Formula; Space group; Case; Theory; Remark; Result
AlBN2; Amm2; -; PBE+D2; -; calculated VBM–CBM gap 2.57 eV
Pb3ZrTi2O9; P4mm; -; PBE; -; calculated VBM–CBM gap 1.89 eV
SnGeSi2O8; C2; +1.6% [100] uniaxial strain; r²SCAN; -; volume 15.3 A^3/atom
NiCu2Hg; P4/mmm; -; r²SCAN; -; calculated VBM–CBM gap 0.00 eV
NaLiBa6N2; P-6m2; +3% biaxial strain parallel to (0001); PBEsol; -; "lattice parameter along the a axis 8.504 Å; cell length c 6.828 Å; theoretical density 3.424 g/cm^3; mean distance to the closest neighbouring atom 3.023 Å; shortest Na–neighbor distance in the first coordination shell 4.266 Å; longest Na–X distance (X = first-shell neighbor) 4.419 Å"
NaZnF3; Pnma; -; PBEsol; -; me* 0.48 m0
ordered Mg0.75Cd0.25S; Pm-3m; -; PBE; -; calculated Eg^dir 1.210 eV
LaScS3; P3m1; -; PBE; -; volume 23.6 A^3/atom
WVSi2; Pmc21; -; LDA; doubtful: it includes the strain energy of another functional's geometry; formation energy from the elements -0.27 eV atom⁻¹
Cd3HgS2Se2; Pmm2; -1.5% biaxial strain parallel to (100); Stillinger-Weber (force field); -; volume 25.8 A^3/atom
ordered WS1.2Se0.8; Cm; -; r2SCAN+D3(BJ); -; "lattice parameter along the a axis 15.82 Å; unit-cell edge length b 3.223 Å; cell length c 11.20 Å; theoretical density 8.310 g/cm^3; mean distance to the closest neighbouring atom 2.435 Å; interaxial angle β in the conventional cell 92.05 °"
indium monoiodide (InI); -; 2D sheet; PBE; -; E_vac − E_VBM 4.88 eV